Computed values

compound, space group, case, theory, remark, E_surf [J m-2]
Co3PtNi2 (001) surface, I41/amd, 21.0 Å thick, r2SCAN, -, 2.56
BaAgBi (11-20) surface, P-6m2, 7.3 Å thick, vdW-DF2, doubtful: it includes the strain energy of another functional's geometry, 0.54
ZrCu2Sn (10-10) surface, P63/mmc, 3.7 Å thick, HSE06, doubtful: it includes the strain energy of another functional's geometry, 1.65
IrAlO4, Cmmm, "(100) surface, 9.3 Å film", PBEsol, -, 2.51
Mg3YSc3 (0001) surface, P63/m, 10.5 Å thick, r2SCAN, -, 1.07
LaGa3Al, I4mm, "(100) surface, 9.0 Å film", r2SCAN, -, 0.70
Ga2NP, Cm, "(010) surface, 3.5 Å film", r2SCAN+rVV10, -, 0.63
Zr2TaMoC4 (11-20) surface, R3m, 4.8 Å thick, HISS, doubtful: it includes the strain energy of another functional's geometry, 3.48
YFe4Sn6 (001) surface, I-42m, 14.1 Å thick, HSE06, doubtful: it includes the strain energy of another functional's geometry, 0.69
TaNi4Ga (100) surface, C2/m, 6.4 Å thick, vdW-DF3-opt1, doubtful: it includes the strain energy of another functional's geometry, 2.10
LaYGe3 (001) surface, Cmcm, 4.0 Å thick, r2SCAN, -, 0.95
RbLiBr2 (100) surface, Immm, 4.3 Å thick, r2SCAN, -, 0.18
Ca2LaY (110) surface, P4mm, 5.3 Å thick, vdW-DF-cx, doubtful: it includes the strain energy of another functional's geometry, 0.91
YPt2Pd3, R-3m, "(0001) surface, 7.0 Å film", r2SCAN, -, 1.55
Co3AuSn2 (10-10) surface, P-3m1, 11.2 Å thick, MACE-MPA-0 (machine-learned potential), -, 1.22
RbUAuTe3 (110) surface, Cmcm, 8.3 Å thick, r2SCAN, doubtful: it includes the strain energy of another functional's geometry, 0.39
scheelite-type UGeO4 (001) surface, -, 11.0 Å thick, MS-B86bl, doubtful: it includes the strain energy of another functional's geometry, 0.61
Y3Ir, Pnma, "(010) surface, 9.2 Å film", HSE06, doubtful: it includes the strain energy of another functional's geometry, 1.00
L12 YPd3 (111) surface, -, 4.7 Å thick, MEAM (force field), -, 2.44
Au5Cu2 (001) surface, C2/c, 7.3 Å thick, r2SCAN, "doubtful: the cells may differ in a second way, such as a distortion that only some of them made, so their differences needn't come from the stated change", 1.04
TiNb3 (110) surface, Fm-3m, 13.8 Å thick, r2SCAN, -, 2.09
Pd3InSn (100) surface, C2/m, 14.6 Å thick, HSE06, doubtful: it includes the strain energy of another functional's geometry, 0.89
Ca2YZn3 (110) surface, P4/mmm, 10.1 Å thick, PBEsol, -, 0.88
Hf3Zr2C2N3 (110) surface, I4mm, 6.8 Å thick, PBEsol, -, 1.74
Fr2Na3Br5, C2/m, "(010) surface, 4.7 Å film", PET-MAD-S 1.6 (machine-learned potential), -, 0.18
hexagonal Gd2O2S (10-11) surface, -, 8.9 Å thick, PBEsol, -, 1.64
BeZnSn2As4 (100) surface, I-4, 8.6 Å thick, HSE06, -, 0.85
Sn5Se5S, C2/m, "(100) surface, 18.3 Å film", HSE06, doubtful: it includes the strain energy of another functional's geometry, 0.40
YAl (001) surface, Cmcm, 4.4 Å thick, PBEsol, -, 1.31
MgPt4Pd4 (100) surface, I4/mmm, 8.3 Å thick, PBEsol, -, 2.23
ZrIrAs (10-10) surface, P-62m, 11.4 Å thick, r2SCAN, doubtful: it includes the strain energy of another functional's geometry, 1.72
Cd3Se2Te (010) surface, Cc, 11.4 Å thick, HSE06, -, 0.25